Simulation summary

With HSE12, we obtain for a neutral molybdenum-on-aluminum antisite (site 4 of 4) in orthorhombic NbMoAg2Al4 (space group Pmm2, no. 25) (32-atom supercell) an average DOS within approximately ±0.4 eV of the Fermi level of 0.446 states/eV per atom.

With DFT (PBEsol), we obtain for the (100) face of ordered GaP<sub>0.4</sub>As<sub>0.4</sub>Sb<sub>0.2</sub> (space group C2) (4.5-Å-thick slab) a specific surface energy of 1.2 J m-2.

Calculations on the (010) face of ordered In<sub>0.75</sub>Ga<sub>0.25</sub>P<sub>0.25</sub>Sb<sub>0.75</sub> (space group Cm) (8.8-Å-thick slab) with GAM yield an ionization potential of 4.7 eV.

With PBEsol+DMFT, we obtain for a neutral Ni vacancy (next to 12 Ni) in PdNi7 (space group Fm-3m) (32-atom cell) a largest local d moment surviving at long times in the paramagnet of 0.425 μ_B and a largest unscreened (instantaneous) d-shell local moment of 1.046 μ_B.